{"compound": "Si(111) covered by 1 ML H (one per top Si atom)", "system": "etch step (*Si)SiF3 + HCl(g) → *SiH + SiClF3(g) (HCl breaking the last Si-Si back bond; once the site has reacted with 2 HF), 1.15 nm² supercell", "method": "r2SCAN+rVV10", "remark": "other bonds change too; the product probably lies well above its usual form", "zero-point correction to the reaction energy (from the separated reactants to the separated products) [eV]": 0.06}